First-principles data

Q: What does r2SCAN+U give for CdFeF4 [C2/c]?
A: The calculated density is 5.37 g/cm^3.

Q: What does r2SCAN+rVV10 give for Rb4LiCl5 [P4/m]?
A: The calculated density is 3.10 g/cm^3, the energy above the convex hull of competing phases is 41 meV per atom and the cohesive energy Ec is 3.36 eV atom⁻¹.

Task: estimate the DFT (PBE) result for WNiP2 [P63/mmc].
Answer: calculated density 9.26 g/cm^3, energy above the convex hull of competing phases -37 meV per atom, cohesive energy Ec 5.51 eV atom⁻¹ and electronic DOS g(EF) 0.27 per eV per atom

Task: estimate the r2SCAN meta-GGA result for NbMn6Al2Ge4 [P6/mmm].
Answer: calculated density 6.95 g/cm^3, energy above the convex hull of competing phases 88 meV per atom, cohesive energy Ec 3.91 eV atom⁻¹ and electronic DOS g(EF) 0.42 per eV per atom

Q: What does r2SCAN+D4 give for SiH2F2·H2O [Cc]?
A: The calculated density is 1.77 g/cm^3 and the energy above the convex hull of competing phases is 197 meV per atom.

Q: What does r2SCAN+rVV10 give for Tl3NbS4 [I-43m]?
A: The calculated density is 6.22 g/cm^3, the energy above the convex hull of competing phases is -38 meV per atom and the cohesive energy Ec is 4.04 eV atom⁻¹.

Q: What does r2SCAN+rVV10 give for TlUOBr4 [C2/m]?
A: The calculated density is 6.20 g/cm^3, the energy above the convex hull of competing phases is -42 meV per atom and the cohesive energy Ec is 4.22 eV atom⁻¹.

Q: What does r2SCAN meta-GGA give for Mn2IrBe3 [P63/mmc]?
A: The calculated density is 8.12 g/cm^3, the energy above the convex hull of competing phases is 69 meV per atom, the cohesive energy Ec is 4.54 eV atom⁻¹ and the electronic DOS g(EF) is 0.34 per eV per atom.

Q: What does r2SCAN meta-GGA give for KVBr2F [Pnma]?
A: The calculated density is 3.51 g/cm^3, the energy above the convex hull of competing phases is 43 meV per atom and the cohesive energy Ec is 3.87 eV atom⁻¹.

Task: estimate the r2SCAN meta-GGA result for SrAu4Cd2 [I4/mmm].
Answer: calculated density 12.39 g/cm^3, energy above the convex hull of competing phases -47 meV per atom, cohesive energy Ec 3.03 eV atom⁻¹ and electronic DOS g(EF) 0.23 per eV per atom

Task: estimate the r2SCAN meta-GGA result for LiSrF3 [Pm-3m].
Answer: calculated density 4.53 g/cm^3, energy above the convex hull of competing phases 43 meV per atom and cohesive energy Ec 4.97 eV atom⁻¹

Q: What does DFT (PBE) give for Gd6CoTe2 [P-62m]?
A: The calculated density is 8.47 g/cm^3, the energy above the convex hull of competing phases is 14 meV per atom, the cohesive energy Ec is 4.24 eV atom⁻¹ and the electronic DOS g(EF) is 1.21 per eV per atom.

Task: estimate the r2SCAN+rVV10 result for Nb9Se [C2/m].
Answer: calculated density 8.52 g/cm^3, energy above the convex hull of competing phases 50 meV per atom, cohesive energy Ec 6.51 eV atom⁻¹ and electronic DOS g(EF) 0.90 per eV per atom

Q: What does DFT (PBEsol) give for LaVO3 [R-3c]?
A: The calculated density is 6.85 g/cm^3 and the electronic DOS g(EF) is 0.51 per eV per atom.

Q: What does r2SCAN meta-GGA give for Be2NF [R-3m]?
A: The calculated density is 2.84 g/cm^3, the energy above the convex hull of competing phases is 45 meV per atom and the cohesive energy Ec is 5.35 eV atom⁻¹.

Task: estimate the r2SCAN meta-GGA result for LaAl2 [I41/amd].
Answer: calculated density 4.15 g/cm^3, energy above the convex hull of competing phases 38 meV per atom, cohesive energy Ec 4.21 eV atom⁻¹ and electronic DOS g(EF) 0.71 per eV per atom
In the lab, LaAl2 (Fd-3m) shows a density of 4.74 g/cm³ (X-ray density).